DFT results

At the ωB97M-V//PBE0-D3(BJ) level, the gas-phase reaction AlBr3 → AlBr2 + Br (remark: not checked against measurements) shows a ΔH_r(T = 298 K) of 403.1 kJ/mol.
According to ωB97M(2)//PBE0-D3(BJ), the gas-phase reaction CH3C(O)CHO → CH3CO + HCO (remark: not checked against measurements) has a ΔH_r(T = 298 K) of 301.6 kJ/mol.
According to ωB97M-V//ωB97X-D3(BJ), the gas-phase abstraction Zn(C2H5)2 + Cl → Zn(C2H4)(C2H5) + HCl has a ΔH_r(T = 298 K) of -42.4 kJ/mol, a ΔG_r at 1 bar and 100 °C of -51.6 kJ/mol, a ΔG_r at 1 bar and 200 °C of -54.3 kJ/mol, a ΔG_r at 1 bar and 300 °C of -57.2 kJ/mol and a ΔG_r at 1 bar and 400 °C of -60.1 kJ/mol.
According to r2SCAN-D4//ωB97X-D3(BJ), the gas-phase oxidative addition Rh(Me-amd)(CO) + Si2H6 → Rh(Me-amd)(SiH3)2(CO) (Me-amd: N,N'-dimethylacetamidinate) (remark: the same calculation in ωB97M-V missed its lab check on transition metals' reaction enthalpies; the bond is only partly broken in the product) has a ΔH_r(T = 298 K) of -227.2 kJ/mol.
At the PBE0-D3(BJ)//ωB97X-D3(BJ) level, the vapor-phase conversion of Rh(CH2CHCH2)3 and Si2H6 into RhH(CH2CHCH2)2 and CH2CHCH2SiH2SiH3 by exchange of ligands (remark: not checked against measurements) shows a ΔH_r(T = 298 K) of 21.5 kJ/mol.
At the ωB97M(2)//PBE0-D3(BJ) level, the gas-phase reaction SiMe3(NEt2) + HF → SiMe3F + HNEt2 (remark: not checked against measurements) shows a 298 K reaction enthalpy of -98.3 kJ/mol.
According to CCSD(T)//PBE0-D3(BJ), the gas-phase reaction InH2(OMe) → InH + MeOH (remark: not checked against measurements) has a 298 K reaction enthalpy of 29.1 kJ/mol.
At the r2SCAN-D4//PBE0-D3(BJ) level, the gas-phase reaction Si(NMe2)3(OiPr) → Si(NMe2)3(OH) + propene (remark: not checked against measurements) shows a 298 K reaction enthalpy of 68.6 kJ/mol.
At the PW6B95-D3(BJ)//ωB97X-D3(BJ) level, WOCl4 + CH3OH → W(CH3O)(OH)Cl4 (addition, gas phase) (remark: not checked against measurements) shows a ΔH_r(T = 298 K) of -37.0 kJ/mol.
At the ωB97M(2)//PBE0-D3(BJ) level, the gas-phase reaction PEt3 → PHEt2 + C2H4 (remark: not checked against measurements) shows a 298 K reaction enthalpy of 117.1 kJ/mol.
At the r2SCAN-D4//PBE0-D3(BJ) level, the gas-phase reaction SnMe4 + H2O → SnMe3(OH) + CH4 (remark: not checked against measurements) shows a 298 K reaction enthalpy of -59.3 kJ/mol.
At the CCSD(T)//PBE0-D3(BJ) level, the gas-phase reaction GeH3(OiPr) → GeH4 + Me2CO (remark: not checked against measurements) shows a 298 K reaction enthalpy of 67.2 kJ/mol.